DFT results

| formula | symmetry | case | method | remark | result | expt. |
|---|---|---|---|---|---|---|
| CuAu-ordered Ga2AsP | P-4m2 | electrons | r2SCAN+SOC | - | maximum PF/τ at 300 K with a Seebeck coefficient of at least 100 μV/K in magnitude 20 ×10¹⁰ W/(m K² s); maximum PF/τ at 600 K with a Seebeck coefficient of at least 100 μV/K in magnitude 68 ×10¹⁰ W/(m K² s) | - |
| defect chalcopyrite ZnAl₂Te₄ | - | - | r2SCAN and r2SCAN+rVV10 | - | largest linear electro-optic coefficient 3.64 pm/V; largest EO figure of merit n³r 73.1 pm/V; maximum electro-optic figure of merit n³r/ε (ε along the field) 7.57 pm/V | - |
| CdSiSb₂ | #122 | - | r2SCAN+rVV10 and r2SCAN | - | maximum thickness-shear electromechanical coupling coefficient k² 0.2 %; max. e31,f (clamped film) 0.14 C/m2; highest figure of merit for piezoelectric energy harvesting 0.1 GPa | - |
| TaSbO₅ | #15 | - | r2SCAN | - | average volume per atom 12.2 Å³ per atom | - |
| Ca₅(BO₃)₃F | #8 | - | r2SCAN | signs depend on the cell's orientation | d31 2.2 pC/N; d32 1.9 pC/N; d33 -1.3 pC/N; d35 2.6 pC/N | - |
| LiSrPO₄ | #169 | T = 600 K | r2SCAN | - | median mean free path (MFP) of heat-conducting phonons 9.0 nm; median vg (heat carriers) 3.1 km s⁻¹; median relaxation time of heat-carrying phonons 3.1 ps | - |
| δ′-SrSiO3 | P21/c | - | r2SCAN | - | energy above the convex hull 26 meV per atom; atomisation energy per atom 6.24 eV/atom; D_calc 3.98 g/cc | SrSiO3 (hexagonal SrSiO3): density 3.65 g/cm³ (single crystal) |
| Ti5Sn3 | P63/mcm | at 600 K | r2SCAN | - | frequency ω at which the normalized cumulative κL reaches 50% 68 cm^-1; frequency ω at which the normalized cumulative κL reaches 90% 191 cm^-1 | - |